Q: What does r2SCAN with spin–orbit coupling give for Fe3NiRh2 (space group Cmmm)?
A: The magnetic anisotropy constant is 0.0058 MJ/m³ and the magnetic anisotropy energy is 0.0007 meV per magnetic atom.

Task: estimate the r2SCAN with spin–orbit coupling result for Mn2Pd3In (space group Cmmm).
Answer: orbital moments (spins along a, Mn) 0.012 μB and orbital moments (spins along b, Mn) 0.009 μB

Q: What does r2SCAN with spin–orbit coupling give for TiV2Ni9 (space group P4/mmm)?
A: The orbital moments (spins along a, V) is -0.011 μB.

Q: What does hybrid DFT (HSE06) give for an oxygen atom occupying an arsenic lattice site in Al1 As4 In3 (space group P$\bar{4}$3m) (remark: further charges may be stable)?
A: The transition level above valence band (+1/-1) is 0.81 eV and the transition level below conduction band (+1/-1) is 0.22 eV.

Task: estimate the hybrid DFT (HSE06) result for Ca1 F6 Na1 Rb2 (space group Fm$\bar{3}$m).
Answer: calculated band gap 0.15 eV

Q: What does DFT (r2SCAN) give for the 119Sn Mössbauer spectrum of In1 Sn2 Sr8 (space group C2/m)?
A: The quadrupole splitting (Sn) is 0.26 mm/s, the field gradient Vzz (Sn) is -2.97 ×10²¹ V/m² and the field gradient's asymmetry (Sn) is 0.54.

Q: What does r2SCAN with spin–orbit coupling give for O7 P2 V2 (space group C2/m)?
A: The orbital moments (spins along [0.02 0 1], V) is -0.029 μB.

Q: What does r2SCAN with spin–orbit coupling give for Ir2 Ru1 V3 (space group P4/mmm)?
A: The orbital moments (spins along c, Ir) is -0.002 μB and the orbital moments (spins along a, Ir) is 0.015 μB.

Task: estimate the DFT (r2SCAN) result for SrAu2S4 (space group I41/a).
Answer: quadrupole coupling size (Au) 324 MHz and highest NQR line (Au) 164 MHz

Q: What does DFT (r2SCAN) give for Co4 Sn1 Zr1 (space group F$\bar{4}$3m)?
A: The spin wave stiffness is 615 meV Å² and the exchange stiffness is 18 pJ/m.

Task: estimate the r2SCAN with HSE06 band edges result for interstitial titanium in O3 Sr1 Ti1 (space group R$\bar{3}$c) (remark: further charges may be stable; By its imaginary polar vibration the perfect crystal would distort at 0 K, and these numbers are for the undistorted form).
Answer: classical barrier to nonradiative capture (hole capture at charge +3) 1.27 eV

Task: estimate the DFT (r2SCAN) result for BaMg9Pt2 (space group I41/amd).
Answer: field gradient Vzz (Pt) 6.91 ×10²¹ V/m² and field gradient's asymmetry (Pt) 0.77